Crystal	Space group	Case	Functional	Remark	min. optical phonon freq. at Γ (imag. as negative) [cm-1]
Nb2S5	I4/mmm	-	SevenNet-l3i5 (machine-learned potential)	doubtful: it relaxed to a cell whose proportions differ from the given one's by over 8%	-93.71
monoclinic Ge7 Si5	Cm	-	PET-OMat-S (machine-learned potential)	-	65.58
trigonal In4 S1 Se2 Te1	P3m1	-	PBE+D3(BJ)	-	16.04
TaNbP2	Pmm2	-	LDA	-	121.5
tetragonal Co6 In1 N2 Sc1	P4/mmm	-	PET-OMat-S (machine-learned potential)	-	95.19
trigonal Cd3 Se2 Te2 Zn1	P3m1	under uniaxial strain of -4.5% in the [0001] direction	r²SCAN	-	20.43
monoclinic Ag1 Cu3 Ru2 S6	C2/m	-	PET-OMAD-S (machine-learned potential)	-	-53.09
tetragonal Al1 Ga4 Sb5	I$\bar{4}$	-	PET-MAD-S 1.6+D3(BJ) (machine-learned potential)	-	67.83
orthorhombic C3 Hf1 Si2	Imm2	-	PET-OMAD-S (machine-learned potential)	-	98.17
trigonal platinum ditelluride	P$\bar{3}$m1	-	r2SCAN+rVV10	-	106.8
Nb4AsP3	C2	-	SevenNet-0 (machine-learned potential)	-	92.59
cubic K2 O6 P1 Ta1	Fm$\bar{3}$m	-	PET-OMAD-S (machine-learned potential)	-	200.2
hexagonal tungsten(IV) sulfide	P6$_{3}$/mmc	-	PET-OMat-S+D3(BJ) (machine-learned potential)	-	22.94
rhombohedral Al2 N1 P1	R3m	(0001) biaxial strain, ε = +2.4%	PBEsol	-	148.9
cuprite red copper oxide	-	under uniaxial strain of +1.5% in the [110] direction	MACE-MPA-0 (machine-learned potential)	-	55.21
Ta2NbN3	R32	-	LDA	-	224.1